Calculated properties

ordered Sb2Se0.5S0.5Te2 in Pm was studied in r²SCAN+D3(BJ), where its mean electron effective mass equals 0.22 m_e.